## Si6Sn5Ge in #157
GGA-PBEsol results
enthalpy of mixing ΔH_mix from the P63mc end members SiSn and SiGe: 8.710 meV atom⁻¹